{"formula": "B7GaIn2N10", "sg": "P1", "xc": "vdW-DF-cx", "remark": "doubtful: it includes the strain energy of another functional's geometry", "mixing enthalpy with respect to Cm InGa4N5 and Cm InB4N5 [meV/atom]": 52.80}
{"formula": "BGa7In2N10", "sg": "P1", "xc": "vdW-DF-cx", "remark": "doubtful: it includes the strain energy of another functional's geometry", "mixing enthalpy with respect to Cm InGa4N5 and Cm InB4N5 [meV/atom]": 44.63}
{"formula": "B2Ga2InN5", "sg": "P1", "xc": "r2SCAN+rVV10", "remark": "doubtful: it includes the strain energy of another functional's geometry", "mixing enthalpy with respect to Cm InGa4N5 and Cm InB4N5 [meV/atom]": 95.89}